First-principles data

Compound	Symmetry	Case	Theory	Result	lab value
Tl2BaSnTe4	I-42m	-	r2SCAN+rVV10	volume 35 Å³/atom	-
Hf$_{3}$S$_{4}$	Cmmm, no. 65	-	r²SCAN	magnetic moment 0.0 Bohr magnetons per atom	-
Li4Mg4Pt2Au2In3Al	Cmm2	(100) surface	r²SCAN	surface energy 1.0 J/m2	-
Ta	Im-3m	-	r²SCAN	volumetric mass density 16.65 g cm⁻³; energy relative to competing phases 9 meV atom⁻¹; cohesive energy E$_{c}$ 7.96 eV/atom; N(E$_{F}$) 1.23 per eV per atom	density 16.6 g/cm³ (cubic), cohesive energy 781 kJ/mol (0 K)
(110) MgInGa$_{2}$ surface	P4/mmm, no. 123	-	r²SCAN	work function 3.9 eV	-
KHf$_{2}$Ni$_{2}$BiSb$_{2}$	P3m1, no. 156	-	HSE06	calculated smallest valence-to-conduction band separation at the same k-point 0.83 eV	-
spinel MnIn$_{2}$O$_{4}$	-	-	r²SCAN	formation enthalpy -1.9 eV/atom	-
GaN	P4/nmm	-	r2SCAN+rVV10	energy separation to the next conduction band at the CBM 0.48 eV; smallest separation ΔE$_{min}$ to the next band for near-edge hole states 0.81 eV; smallest principal effective mass of holes 0.87 m_e; largest principal effective mass of holes 1.44 m_e; energy separation between the VBM and the opposite-spin valence band edge 0.00 eV; energy separation between the highest and second-highest valence bands at the VBM k-point 1.02 eV	GaN (zincblende, wurtzite): hole mass 0.6 m_e (300 K)
(100) Pd$_{2}$Cu$_{11}$Zn$_{7}$ surface	P4/mmm, no. 123	-	r²SCAN	surface energy 1.6 J/m2	-
FeCoBe2	I4/mmm	(112) surface	r²SCAN	work function 5.0 eV	-
LiAlW$_{2}$Si$_{3}$N$_{8}$	Cm, no. 8	-	r²SCAN	bulk modulus B 153 GPa	-
Be$_{2}$SeS	P$\bar{4}$2c, no. 112	-	r²SCAN	lattice thermal conductivity along the most conductive direction at room temperature (BTE, r2SCAN) 53.28 W m-1 K-1	-